First-principles data

(111) cleavage through a layer of substitutional Ga on Ir sites in Ir (Fm-3m, #225) (3.91 Ga atoms/nm² (1 per 4 primitive surface cells), charge-neutral supercell, cleaved between atomic layers 2.22 Å apart) was studied in RPBE on rescaled r2SCAN geometries (remark: not checked against measurements), where its relaxed work of separation (both faces together) equals 3.81 J/m².